Simulation summary

DD-PBE0 on HSE06 geometries run on beta-SiC, Cl dopant on a C site, 3C polytype, charge +2, spin 1/2, about Td symmetry, nucleus: C with 4 Si at 1.86 to 1.89 Å, 4.49 Å from the atom with the most spin, mean of 12 alike (remark: the cell is far too small for this state) finished: ¹³C Fermi contact term a = 16.2 MHz, dipolar ¹³C hyperfine coupling constant T (A∥ = a_iso + 2T) = 0.05 MHz, spin density integrated over the atom's Voronoi cell = 0.003 electrons